DFT results

crystal; symmetry; system; functional; remark; result
LiMnZrS4; Imma; -; r²SCAN; -; formation energy from the elements -1.43 eV/atom
Sc4Ru2GaSn; R-3m, #166; Al replacing Ga (Al_Ga), 1-in-4 replacement; rev-vdW-DF2; -; density of states N(E) averaged over approximately EF ± 0.4 eV 0.521 states/eV per atom
Ga3AlBAs5; Cm, #8; (010) surface, 5.8 Å thick film; WC; -; E_vac − E_CBM 5.00 eV
Y2MnGa3; P63/mmc, #194; (10-10) surface, 9.5 Å thick film; HSEsol; -; "density of states N(E) averaged over approximately EF ± 0.2 eV 0.293 states/eV per atom; spin polarization near EF 28.67 %; largest single-site spin moment (m_max) 4.180 μ_B"
Sr2NiO3Cl; P4/nmm, #129; (100) surface, 5.7 Å thick film; r²SCAN; -; "density of states N(E) averaged over approximately EF ± 0.2 eV 0.184 states/eV per atom; spin polarization near EF -5.63 %; largest single-site spin moment (m_max) 1.123 μ_B"
LuTeH; P-6m2, #187; (11-20) surface, 7.7 Å thick film; HSE06; -; ionisation energy 5.41 eV
Mo3Ge2Si4; I4/mmm, #139; (101) surface, 9.6 Å thick film; r²SCAN; -; surface energy γ 2.40 J/m²
PdCo2NiGe2; P3m1; -; SevenNet-0 (machine-learned potential); -; "C11 222.5 GPa; C12 169.7 GPa; C13 101.2 GPa; C33 125.8 GPa; C44 22.34 GPa"
Cr2Ta2C3; P-1; -; HSE06; -; density of states N(E) averaged over approximately EF ± 0.4 eV 0.283 states/eV per atom
BaGa3; P63/mmc; (10-11) surface, 14.5 Å film; vdW-DF3-opt2; doubtful: it includes the strain energy of another functional's geometry; surface energy γ 0.70 J/m²
PdCu; R-3m, #166; neutral Cu vacancy (V_Cu), 32-atom supercell, Pd-rich conditions; r2SCAN+rVV10; -; ΔEf 1.16 eV
Fe3Ni4Ga; Fmmm, #69; -; HISS; -; theoretical band-gap energy 0.00 eV